Computed values

Calculations on a surface Al atom (bonded to 2 F and 2 O, and to F of the adsorbate; 1.0 Å below the adsorbate-free surface's top heavy atom) beside reacted F2 (split into 2 × F (on Al)) on amorphous Al2O3 with 7.2 F atoms/nm² (coverage 0.90 per nm²) with r2SCAN ΔSCF on r2SCAN+rVV10 geometries (remark: its lab check passed, but had no case like this; one small patch, and a learned potential made the glass; the surface is metastable, as it has a lower form; its calibration, in a metal, may not carry over; other products may be lower) yield a core-level Al 2p3/2 binding energy (from the vacuum level of the adsorbate-free surface, calibrated to one measured line) of 81.54 eV.

Calculations on a surface Al atom (bonded to 9 Al, and to O of the adsorbate; 0.3 Å above the adsorbate-free surface's top heavy atom) beside intact adsorbed iPrOH on adsorbate-free Al(111) (coverage 0.91 per nm²) with RPBE ΔSCF on r2SCAN+rVV10 geometries (remark: its lab check passed, but had no case like this) yield a core-level Al 2p3/2 binding energy (from the Fermi level, calibrated to one measured line) of 73.22 eV and a core-level Al 2p3/2 binding-energy shift (relative to the substrate's own line) of 0.57 eV.

With HSE06 ΔSCF on r2SCAN+rVV10 geometries, we obtain for an Al atom (bonded to 3 C, and to O of the surface) of intact adsorbed AlMe3 on SiO2(10-10) (α-quartz) hydroxylated with 7.6 vicinal silanols per nm² (coverage 0.76 per nm²) (remark: its lab check passed, but had no case like this; its calibration, in a metal, may not carry over) a core-level Al 2p3/2 binding energy (from the vacuum level of the adsorbate-free surface, calibrated to one measured line) of 77.93 eV.

Calculations on an Al atom (in CH3AlCl; bonded to C and Cl, and to 3 O of the surface) of the adsorbed product of the step O-H* + AlMe2Cl → O-AlMeCl* + CH4 on hydroxylated m-HfO2(001) slab with 7.6 bridge-bonded OH per nm² of surface (coverage 0.95 per nm²) with r2SCAN ΔSCF on r2SCAN+rVV10 geometries (remark: its lab check passed, but had no case like this; its calibration, in a metal, may not carry over; the product may have lower forms) yield a core-level Al 2p3/2 binding energy (from the vacuum level of the adsorbate-free surface, calibrated to one measured line) of 78.60 eV.